First-principles data

| Formula | Case | Functional | Remark | ²⁷Al isotropic hyperfine coupling constant [MHz] | b(²⁷Al) = (A_∥ − A_iso)/2 [MHz] |
|---|---|---|---|---|---|
| AlN | B–H complex (B_{Al}–H_{i}), charge 0, spin 1/2, about Cs symmetry, nucleus: Al with 4 N at 1.87 to 1.93 Å, 3.1 Å from the atom with the most spin, mean of 2 alike | DD-PBE0 on HSE06 geometries | this charge is never the stable one; the isotropic part lacks core polarization | 13.7 | 1.11 |